At the r²SCAN+rVV10 level, the band of the C-H stretch of CH bonded to two C and O (one mode per cell) at the reacting site after the step O-AlMe(OiPr)* + H2O → O-Al(OH)(OiPr)* + CH4 (earlier: AlMe2(OiPr) monomer binds at O-H and loses Me as CH4) on amorphous InGaZnO4 surface with 6.9 OH groups per nm² (slab model with a cell area of 1.2 nm²) (remark: one small patch, and a learned potential made the glass; the product may have lower forms) shows a mean internuclear distance r of the bonds taking part in the stretch of 1.096 Å and a longitudinal Cartesian force constant between the bonded atoms of 29.3 eV/Å². At the HSE06-D3(BJ)//r²SCAN+rVV10 level, the reaction Ba* + 2 F* + Ga(NMe2)3(g) → Ba vacancy + BaF(NMe2)(g) + GaF(NMe2)2(g) at a top Ba atom (originally bonded to 7 F) on BaF2(111) facet (in-plane supercell area: 1.48 nm2) (remark: r2SCAN+rVV10 missed its lab check on which materials etch) shows a ΔE_rxn per atom removed (overall reaction) of 6.82 eV. At the r²SCAN ΔSCF on r²SCAN+rVV10 geometries level, an F atom (in F2S, which has no bond to the surface; bonded to S; one of 2 alike) of reacted SF4 (split into F2S (with no bond to the surface) and 2 × F (on Si)) on Cl/Si(100)-(2×1) (1 ML, one Cl per dimer atom) (surface concentration Γ = 0.85 nm⁻²) (remark: its lab check passed, but had no case like this; other products may be lower; less sure, as electrons probably drifted into a level that the hole pulls down) shows a F 1s core ionization energy (relative to the vacuum level of the surface with no adsorbate, calibrated using one experimental peak) of 692.00 eV. At the RPBE on r²SCAN+rVV10 geometries level, an MFM capacitor at 0 V (ferroelectric: Pca21 Hf0.5Zr0.5O2 (111), both electrodes: Pt (111)) (6 cation planes thick, ordered alloy, fcc Pt strained to fit the film, abrupt single-domain model, polarization counted from cubic fluorite, polarized from bottom to top, with one O vacancy just under cation plane 6 from the bottom (by its place in the cubic fluorite), on a site that is fourfold in the bulk, one per 45 Å², neutral cell) (remark: not checked against measurements; an electrode reconstructed; includes a slide or shear of the stack; includes the electrode's rearranging) shows an uncorrected E_form per vacancy with μ set by O2 at 0 K of 4.24 eV. At the PBEsol on r²SCAN+rVV10 geometries level, tetragonal (P4mm) PbTiO3(001) sandwiched between short-circuited Ir(001) electrodes (16 cation layers, TiO2 below, PbO above, fcc Ir lattice-matched to the film, abrupt interfaces, monodomain, polarization oriented away from the top interface) (remark: the same calculation in HSE06 missed its lab check; carriers spilled into the film in r2SCAN+rVV10, so barriers and fields reflect a pinned band edge, not the interface) shows a Φ_n (P pointing away from the interface) of 0.59 eV, an n-type SBH (polarization into the interface) of -0.47 eV, an E_F − E_V at the interface that the polarisation points away from of 1.04 eV and a hole barrier height for polarization directed toward the interface of 2.11 eV. At the HSE06 on r²SCAN geometries level, an O atom (bonded to 2 In and 2 Zn; 3.87 Å from the defect) at an O vacancy with one H 3.4 Å away (charge -1; as H on metal; the missing O was bonded to 3 In and 1 Zn; the metals nearest to the vacant site are Zn at 1.6 Å, In at 1.9 Å, In at 1.9 Å, In at 2.8 Å and In at 3.4 Å) in amorphous indium zinc oxide with an atomic In:Zn ratio of 1:1 (remark: such values missed their lab check; a learned potential made the glass; it may ionize in a larger cell; metals trap two of the electrons, and in HSE06 such forms are almost never as stable as charge +1) shows a ¹⁷O quadrupolar coupling constant C_Q of 4.12 MHz. At the DD-r²SCAN level, a N interstitial in monoclinic zirconia (spin magnetic moments of 1 and 0 μB in charge states +2 and +1, respectively) shows a (2+/+) level relative to the valence band maximum of 2.53 eV and a (2+/+) level's depth below the conduction band minimum of 3.48 eV. According to TASK on r²SCAN geometries, heavily doped ZnTe (F-43m) with 1.56% substitution of Zn by Na ([Na] = 2.8×10²⁰ cm⁻³) (ordered neutral dopants, r2SCAN+rVV10 lattice parameters of the pristine host, spin-orbit coupling neglected) (remark: not checked against measurements) has a valence band maximum relative to the Fermi level of 0.095 eV and a Fermi level position below the conduction band minimum of 2.700 eV. According to HSE06 ΔSCF, an N atom (bonded to 1 N at 1.61 Å and 3 Si at 1.74 to 1.99 Å; 1.6 Å from the defect's centre; 4.7 Å into the amorphous Si3N4 from the interface at the Ga face (0001) of GaN) at an N dangling bond (backed by two Si) (charge +1; 3.6 Å into the amorphous Si3N4 from the interface at the Ga face (0001) of GaN) in a stack of GaN capped with Si3N4 on its polar surfaces (remark: atoms' shifts narrowly missed their lab check; one small model of the interface) has a N 1s core-level shift (CLS) referenced to the same atom in the defect-free cell of 2.85 eV. According to r²SCAN+rVV10, the reaction Sn* + 2 Zn(CH3)2(g) → [2 Zn in Sn's place]* + Sn(CH3)4(g) at a top Sn atom (originally bonded to 5 O) on bare rutile SnO2(110) (1.29 nm² cell) (remark: not checked against measurements; sensitive to the slab's thickness) has a ΔE of the conversion reaction of -1.96 eV. At the r²SCAN with HSE06 band edges level, substitutional Nb on the Al site in luzonite Ga3AlAs4 (ordered alloy, under the most favorable growth conditions for the defect, Δμ_Nb = -1.35 eV and Δμ_Al = -1.01 eV relative to the elemental phases) (remark: not checked against measurements) shows a formation energy in the +2 charge state with the Fermi level at the valence band maximum of 1.85 eV, a formation energy in the +1 charge state with the Fermi level at the valence band maximum of 1.93 eV, a formation energy in the 0 charge state with the Fermi level at the valence band maximum of 2.35 eV, a formation energy in the -1 charge state with the Fermi level at the valence band maximum of 4.25 eV, a formation energy in the -2 charge state with the Fermi level at the valence band maximum of 6.54 eV and a formation energy with the Fermi level at midgap of 2.35 eV. According to r²SCAN+rVV10, the band of the wag of CH2 bonded to two C (mixed with the C-C stretch of CH bonded to two C and Ru; bend of CH bonded to two C and Ru; one mode per cell) at the reacting site before the step O-H* + O-Ru(EtCp)* → (O)2Ru* + EtCpH (earlier: Ru(EtCp)(dmpd) binds at O-H and loses dmpd as Hdmpd; dmpd = 2,4-dimethylpentadienyl) on amorphous SiO2 with 4.1 OH per nm² (1.5 nm² cell) (remark: one small patch, and a learned potential made the glass) has a weight of the assigned motion in the band of 33 %. According to HSE06 at r²SCAN's lattice, C on O's site next to Sc on Hf's site in HfZrO4 (Pc) (polar orthorhombic phase, Hf and Zr in alternate (001) planes, charge +2, at a 3-fold site of O, C1 symmetry) has a smallest bond length r(C–O) at the defect centre of 1.354 Å. According to harmonic transition-state theory on rev-vdW-DF2, HCOOH* → COOH* + H* on Mo(321) precovered with 5.4 I/nm² (periodic surface cell of 1.11 square nanometres) (remark: this method missed its lab check on clean surfaces' barriers; the layer rearranges into a higher form than its reference, and a lower one may exist; any barrier to entering the layer is left out; no saddle, as the path falls straight to the products) has a log10 γ (reaction probability per gas-phase collision with the surface, no blocking by the layer, 300 °C) of -1.7. According to binary-encounter-Bethe (BEB) theory on G0W0 levels//ωB97X-D3(BJ), gaseous SiHBr2 (name: dibromosilyl radical) (remark: not checked against measurements) has a total electron-impact ionization cross section at 70 eV of 12.2 Å², a total electron-impact ionization cross section at 100 eV of 11.3 Å², a total electron-impact ionization cross section at 200 eV of 8.30 Å², a total electron-impact ionization cross section at 500 eV of 4.59 Å² and a total electron-impact ionization cross section at 1000 eV of 2.71 Å². According to r²SCAN, substitutional As on the O site in c-indium oxide (spin magnetic moments of 1 and 0 μB in charge states +2 and +1, respectively) (remark: it has rearranged away from the named sites; one charge is never the lowest (negative U); such barriers missed their lab check, and real ones can be far lower) has a Marcus-theory energy barrier to electron capture, initial charge +2 of 0.00 eV.